Computed values

* Th2Zn17-type Y2Co17(0001) slab: DFT-r2SCAN surface formation energy 2.24 J m⁻²
* RhCd8In15Ge8As32 in P1, (001) surface: r2SCAN+rVV10 surface formation energy 0.81 J m⁻²
* triclinic copper hafnium tin sulfide Cu8HfSn3S12(101) slab in P1: DFT-r2SCAN surface formation energy 0.39 J m⁻²
* tetragonal intermetallic Fe4Ga(100) slab in I4/m: DFT-r2SCAN surface formation energy 1.99 J m⁻²
* trirutile-type Bi2MgO6(201) slab: DFT-r2SCAN surface formation energy 1.03 J m⁻²
* ZrW2 in Fd-3m, (211) surface: DFT-r2SCAN surface formation energy 3.26 J m⁻²
* monoclinic Ra3In2(PO4)4(010) slab in P2_1/c: DFT-r2SCAN surface formation energy 0.74 J m⁻²
* spinel CoGa2O4(310) slab: r2SCAN+U+rVV10 (remark: may be polar) surface formation energy 1.84 J m⁻²
* Cs10BiAsS8Cl4 in Imm2, (011) surface: DFT-r2SCAN surface formation energy 0.19 J m⁻²
* Mg2TeSe in I-42d, (102) surface: r2SCAN+rVV10 surface formation energy 0.54 J m⁻²
* tetragonal strontium manganese oxide Sr3Mn2O7(101) slab in I4/mmm: DFT-r2SCAN surface formation energy 1.28 J m⁻²
* B2 ScIr(111) slab: DFT-r2SCAN surface formation energy 2.32 J m⁻²